Calculated properties

a layer of adsorbed CHC on silicon-terminated CoSi2 (111) (slab cell with a surface area of 1.12 nm²) was studied in r²SCAN+rVV10//rev-vdW-DF2 (remark: not checked against measurements), where its mean energy of formation per adsorbate from CH4(g) and H2(g) at 8.1 per nm² equals 3.83 eV. Within a mean-field microkinetic model on rev-vdW-DF2 (worse than guessing on published processes), the thermal ALD process for MoSi2 with MoF6 as the first precursor and SiH3CH3 as the second reactant on Si-terminated tetragonal MoSi2(112) (doses: 10 Pa for 2 s then 100 Pa for 10 s, with 5 s purges) (remark: this model missed its lab check; some by-products' volatility is assumed; saturation is unsure, as dense layers rebuild the surface; self-limited growth, off the film's composition) is found to have a net Mo GPC at 200 °C of 0.90 atoms/nm² and a net Si GPC at 200 °C of 0.00 atoms/nm². C on Si's site next to interstitial O in beta-Si3N4 (P63/m) (charge -2) was studied in r2SCAN (remark: such values missed their lab check), where its initial-state N 1s BE shift vs. pristine bulk (one atom, 2.8 Å from defect center) equals -1.20 eV, its initial-state Si 2p BE shift vs. pristine bulk (one atom, 2.9 Å from defect center) equals -1.85 eV, its initial-state Si 2p BE shift vs. pristine bulk (one atom, 3.0 Å from defect center) equals -0.49 eV, its initial-state N 1s BE shift vs. pristine bulk (one atom, 3.1 Å from defect center) equals -3.39 eV, its initial-state Si 2p BE shift vs. pristine bulk (one atom, 3.2 Å from defect center) equals -1.83 eV and its initial-state N 1s BE shift vs. pristine bulk (one atom, 3.3 Å from defect center) equals -0.78 eV. The (30-31) facet of ruthenium (P6_3/mmc, No. 194) (non-reconstructed, misoriented from (10-10), terraces capped by a narrowly spaced plane pair, energetically preferred edge termination at the PBEsol level, its lowest-coordination site being Ru with 8 nearest neighbors) was studied in LDA on rescaled PBEsol geometries (remark: not checked against measurements), where its work function equals 5.17 eV. Experimentally, Ru (hcp, P63/mmc) has a work function of 4.52 eV (photoelectric). Within transition-state theory with Eckart tunneling on ωB97M-V//ωB97X-D3(BJ), the gas-phase reaction MoO2Br2 + cyclo[OSiH2OSiH2] → MoO2(OSiH2OSiH2Br)Br (second reactant: a molecular model of a siloxane ring of two Si; surface modeled: silica) (remark: not checked against measurements; overstated, as the saddle lies below the reactants) is found to have a log₁₀ of the rate coefficient in cm³ molecule⁻¹ s⁻¹ at 100 °C in the high-pressure limit of -14.5, a log₁₀ of the rate coefficient in cm³ molecule⁻¹ s⁻¹ at 200 °C in the high-pressure limit of -14.6, a log₁₀ of the rate coefficient in cm³ molecule⁻¹ s⁻¹ at 300 °C in the high-pressure limit of -14.6 and a log₁₀ of the rate coefficient in cm³ molecule⁻¹ s⁻¹ at 400 °C in the high-pressure limit of -14.6. The reaction SiH4(g) → SiH3* + H* (dissociative adsorption) at the two atoms of one dimer (bare Si and bare Si) on clean strained-Si (001) surface (2×1, +3.0% in-plane strain) (in-plane supercell area 2.51 nm²) was studied in r²SCAN+rVV10 (remark: not checked against measurements), where its adsorption energy of the reactant before it reacts (negative values mean binding) equals -0.40 eV and its E_rxn (product vs. separated reactants) equals -2.34 eV. The reaction Si-O + NH3 → Si-NH2 + H-O of one molecule with one Si-O bond in organosilicate glass (SiCOH) with one methyl group to three Si (modelled as Si30C10O55H30) (at one 1.62 Å bond picked as typical, with the attacked Si bonded to 4 O, and the leaving O to 2 Si at an angle of 137° to the bond) was studied in transition-state theory on r²SCAN+rVV10 (remark: not checked against measurements; the glass is a bond-switching model; no tunnelling or back reaction), where its log10 of the pre-exponential factor in s⁻¹ at 900 °C, including the zero-point contribution equals 11.6. Within r2SCAN, Ru2Al3 intermetallic (I4/mmm, No. 139) (Os2Al3 structure, under uniaxial tensile stress along [001]) is found to have a volume change at 15% tensile strain of 7.9 %, a volume change at 16.2% tensile strain of 8.7 %, a volume change at 17.5% tensile strain of 9.8 % and a volume change at 20% tensile strain of 12.0 %. Within RPBE, the bcc Ta(110) / Si-terminated fluorite CoSi2(111) junction (listed from the bottom up, matched at 8:5 surface cells, strained by up to 0.8%, each crystal's close-packed rows turned from the last one's by 25°) (remark: the same calculation in r2SCAN missed its lab check; an idealized interface) is found to have a work of adhesion between the lower Ta and the upper CoSi2 of 3.21 J/m2. Within PBE0-D3(BJ), gaseous BiH2(NiPr2) is found to have a permanent dipole moment of 0.79 D, an energy of the highest occupied molecular orbital of -5.84 eV, a calculated H-L gap of 5.29 eV, a zero-point energy (ZPE) of 543.0 kJ/mol, a standard-state entropy at 298 K of 456 J/(mol K) and a harmonic wavenumber of the strongest infrared band of 1745 1/cm. Within a collision-limit estimate on ωB97M(2)//PBE0-D3(BJ), the gas-phase reaction W(C2H4)(CO)5 → W(C2H4)(CO)4 + CO (remark: not checked against measurements) is found to have an upper-limit estimate of log10(k_∞ / s⁻¹) at T = 200 °C of 0.0, an upper-limit estimate of log10(k_∞ / s⁻¹) at T = 300 °C of 3.2 and an upper-limit estimate of log10(k_∞ / s⁻¹) at T = 400 °C of 5.4. A Zn atom (neighbours O at 1.94, 1.98 and 2.01 Å; H at 1.70 Å; nearest metal Ga at 2.81 Å; 1.7 Å from the defect) at an O vacancy holding two H (charge 0; as two H on metals; the missing O was bonded to 2 Ga and 1 Zn; nearest metals Ga at 1.8 Å, Zn at 1.9 Å, Ga at 2.2 Å, Zn at 3.2 Å and Ga at 3.2 Å) in non-crystalline Ga-Zn oxide of metal composition Ga:Zn = 1:1 was studied in LAK on r²SCAN geometries (remark: such values missed their lab check; a learned potential made the glass), where its ⁶⁷Zn NQCC (C_Q) equals 16.9 MHz and its quadrupolar asymmetry parameter η_Q equals 0.49.